First-principles data

WAl2O6 (211) (P42/mnm, No. 136) / r²SCAN / surface energy 1.16 J/m2
orthorhombic manganese germanium nitride (120) / r²SCAN / surface energy 1.74 J/m2
NbGaPb2O6 (11-20) (R3, No. 146) / r²SCAN / surface energy 0.80 J/m2
ZnRh2Fe (102) (P4/mmm, No. 123) / r²SCAN / surface energy 2.12 J/m2
LiInHfZrS6 (C2/c), (001) surface / r2SCAN+rVV10 / surface energy 0.57 J/m2
Bi2Cs4O5 (11-1) (C2/m, No. 12) / r2SCAN+rVV10 / surface energy 0.29 J/m2
Nb4Sc4Ba7RbO24 (110) (Cm, No. 8) / r²SCAN / surface energy 0.99 J/m2
La2SiON2Cl2 (I-4), (112) surface / r²SCAN / surface energy 0.79 J/m2
InW9As2 (001) (P4/mmm, No. 123) / r²SCAN / surface energy 0.26 J/m2
Cr3Si-type SnMo3 (310) / r²SCAN / surface energy 2.33 J/m2
phosphorus pentoxide (10-1) (C2/c, No. 15) / r²SCAN / surface energy 0.58 J/m2
Al2CdSiSb4 (103) (I-42m, No. 121) / r2SCAN+rVV10 / surface energy 0.74 J/m2